## monoclinic Pd-Ni compound PdNi4 [C2/m]
SevenNet-l3i5 (machine-learned potential) results
G_VRH: 59.77 GPa
Young's modulus E in the Hill approximation: 162.3 GPa
VRH Poisson's ratio: 0.358
longitudinal sound speed in the polycrystalline material: 5.324 km/s
polycrystalline transverse sound velocity: 2.504 km/s
Debye temperature from elastic constants: 367.6 K

## monoclinic Ti-Cu-Al compound Ti3Cu2Al4 [C2/m]
PET-OMAD-S (machine-learned potential) results
G_VRH: 70.46 GPa
Young's modulus E in the Hill approximation: 174.7 GPa
VRH Poisson's ratio: 0.240
longitudinal sound speed in the polycrystalline material: 6.610 km/s
polycrystalline transverse sound velocity: 3.867 km/s
Debye temperature from elastic constants: 519.7 K

## orthorhombic Hf5Zr3N8O4 [Imm2]
MACE-MPA-0+D3(BJ) (machine-learned potential) results
G_VRH: 30.21 GPa
Young's modulus E in the Hill approximation: 84.21 GPa
maximum zone-centre vibrational frequency of the computational cell: 753.1 cm^-1
ΔE_mix vs. I4/mmm Hf2N2O and I4/mmm Zr2N2O: -7.317 meV/atom
VRH Poisson's ratio: 0.394
longitudinal sound speed in the polycrystalline material: 5.198 km/s

## tetragonal Y-Ti-Rh compound YTi2Rh3 [P4/mmm]
MACE-MPA-0 (machine-learned potential) results
G_VRH: 36.39 GPa
Young's modulus E in the Hill approximation: 100.3 GPa
elastic stiffness coefficient c11: 185.1 GPa
elastic stiffness coefficient c12: 112.1 GPa
elastic stiffness coefficient c13: 108.5 GPa
elastic stiffness coefficient c33: 215.0 GPa

## tetragonal CdGa2SiAs4 [I-42m]
PET-OMat-S (machine-learned potential) results
G_VRH: 32.97 GPa
Young's modulus E in the Hill approximation: 83.22 GPa
elastic stiffness coefficient c11: 89.88 GPa
elastic stiffness coefficient c12: 42.72 GPa
elastic stiffness coefficient c13: 43.53 GPa
elastic stiffness coefficient c33: 85.14 GPa

## cubic V-Mn-Ru-Zn compound VMnRuZn [F-43m]
MACE-MPA-0 (machine-learned potential) results
G_VRH: 63.00 GPa
Young's modulus E in the Hill approximation: 166.8 GPa
elastic stiffness coefficient c11: 212.5 GPa
elastic stiffness coefficient c12: 130.8 GPa
elastic stiffness coefficient c44: 84.25 GPa
VRH Poisson's ratio: 0.324

## triclinic Cu-Ag-Al compound Cu3AgAl3 [P1]
EAM (force field) results
G_VRH: 33.92 GPa
Young's modulus E in the Hill approximation: 92.63 GPa
maximum zone-centre vibrational frequency of the computational cell: 285.3 cm^-1
ΔE_mix vs. R3 Ag4Al3 and R3 Cu4Al3: 6.325 meV/atom
VRH Poisson's ratio: 0.365
longitudinal sound speed in the polycrystalline material: 5.154 km/s

## tetragonal Ta-W-Co compound Ta2WCo12 [I4/m]
PET-OMat-S (machine-learned potential) results
G_VRH: 93.70 GPa
Young's modulus E in the Hill approximation: 242.6 GPa
elastic stiffness coefficient c11: 299.1 GPa
elastic stiffness coefficient c12: 124.1 GPa
elastic stiffness coefficient c13: 163.1 GPa
elastic stiffness coefficient c33: 270.0 GPa